Q: What does r²SCAN give for the (301) Tc8Co surface (space group I4/mmm)?
A: The work function is 4.87 eV.